First-principles data

Formula	Space group	Method	Result
manganese fluorosilicate (MnSiF<sub>6</sub>)	#148	r2SCAN+U shifted to the HSE06 gap	refractive index at long wavelengths 1.41; electronic permittivity 1.99; refractive index at 589 nm 1.42; birefringence at long wavelengths 0.001; birefringence at 589 nm 0.001; Abbe number 110
HfLi<sub>2</sub>K<sub>2</sub>Se<sub>4</sub>	#12	r2SCAN	gap slope with pressure -45.5 meV/GPa; calculated gap slope with log volume 1.55 eV; calculated least direct gap slope with log volume 1.55 eV; hydrostatic bulk modulus 34.2 GPa
CuInSiS4	I-4	r2SCAN	bulk modulus 47 GPa
titanium monosilicide (TiSi)	#63	r2SCAN	interband ε2 (3 eV) 13; interband ε2 (5 eV) 10
PuNpBiO<sub>2</sub>	#63	r2SCAN	states at Fermi level with spin-orbit coupling 0.62 per eV per atom
CuPdCo	#129	r2SCAN	volume 12.6 Å³ per atom
GdMnGe2O7	Cmme	r2SCAN+U	Curie Weiss temperature -7.3 K
MnMg<sub>2</sub>N<sub>2</sub>	#12	r2SCAN	electron density of states mass 2.4 m_e; effective density of conduction states at 300 K 9.3e+19 per cm³; distance to the next conduction band of its spin 1.64 eV; hole mass 1.2 m_e; hole density of states mass 2.2 m_e; effective density of valence states at 300 K 8.3e+19 per cm³